Computed values

Calculations on the (110) facet of BeHgS2 (space group I-42d, #122) (d_slab = 5.8 Å) with r²SCAN yield a calculated lowest direct bandgap of 2.628 eV.